Calculated properties

monoclinic Mg5VO6 (C2/m); HSE; calculated lowest direct bandgap: 3.45 eV; D_calc: 3.96 g/cc; signed distance to the hull of all other phases (positive above): 3 meV/atom